DFT-r2SCAN gives LiSi2N3 (Cmc21) a ν_NQR(⁷Li) of 0.069 MHz and a ⁷Li QCC of 0.121 MHz.
AMSET in r²SCAN with spin-orbit coupling gives the potassium silver chloride KAg₂Cl₃ (Immm) a p-type Seebeck coefficient S (10¹⁹ cm⁻³, 300 K, AMSET) of 489 μV/K.
DFT-PBEsol predicts that Mg2HfAl5B4 (P-6m2) (wavelength: 532, thickness: 10) has a lowest of the three principal plasma energies of 4.34 eV, an optical reflectance for 532 nm light of 84 %, a plasmonic FOM (−Re ε/Im ε) at 532 nm of 1.82, a lightness index L* of 94, a CIELAB red–green component of -1 and a CIELAB b* of 2.
r²SCAN+rVV10 gives the calcium tin fluoride CaSnF₆ (R3̄) a mean atomic volume of 14.9 Å^3/atom.
r²SCAN+rVV10 gives ordered In₀.₇₅Al₀.₂₅Se (R3m) a formation energy per atom of -0.69 eV/atom.
DFT-r2SCAN gives the sodium lithium niobium nitride NaLiNb₂N₄ (R3̄m) a mean atomic volume of 11.2 Å^3/atom.
DFT-r2SCAN gives the niobium iron silicide Nb₄FeSi (P4/mcc) a density of 7.79 g/cc, a decomposition energy (negative if stable) of 79 meV per atom, a cohesive energy per atom of 6.10 eV/atom and a N(E_F) of 0.91 per eV per atom.
r²SCAN, of the electrons alone, at long wavelengths gives the lead tin fluoride Pb₂SnF₆ (P2₁/m) a n_max − n_min of 0.030 and a refraction index of 1.850.
DFT-r2SCAN gives ThN6 (P63/m) a transparency bandwidth above the lowest plasmon energy of 0.27 eV, a width of the hyperbolic energy window of 0.00 eV, a C* value in CIELAB colour space of 20, a lightness index L* of 72, a CIELAB red–green component of -7 and a CIELAB b* of 19.
r²SCAN+rVV10 predicts that the samarium indium selenide SmInSe₂ (R3̄m) has a density of 6.04 g/cc and a decomposition energy (negative if stable) of 62 meV per atom.
BEEF-vdW gives the yttrium rhodium phosphide YRhP (Pnma) a density of 7.10 g/cc and a N(E_F) of 0.64 per eV per atom.
anisotropic Eliashberg theory in PBEsol predicts that the scandium titanium nitride ScTi₃N₄ (I4/mmm) has an anisotropic Eliashberg T_c of 5.0 K.